Computed values

Task: estimate the PBEsol result for a (110) film of strontium pyrovanadate (about 12 Å thick (on the ordered crystal's own axes), with Se for the outermost O).
Answer: mean NN distance 1.867 Å, thickness between the outermost atoms 11.94 Å and nearest-neighbour distance from a substitution site to the rest of the slab 2.305 Å

Q: What does HSE06 give for Au substituting for Sn in Ti2Sn (P63/mmc) (1 in 12)?
A: The N(E) within ~0.4 eV of EF is 0.534 states/eV per atom.

Task: estimate the HSE06 result for the (110) surface of Co2PtPd (P4/mmm) (7.5 Å film) (remark: doubtful: the cells may be in different spin or electronic states, so their differences needn't come from the stated change).
Answer: work function Φ 4.60 eV

Task: estimate the RS-DDH result for the neutral Vac_O defect (site 5 of 5) in scandium zinc oxide Sc₂Zn₂O₅ (R3m) (36-atom cell).
Answer: calculated width of the largest electronic gap close to EF 3.059 eV and calculated energy gap between occupied and unoccupied states 3.059 eV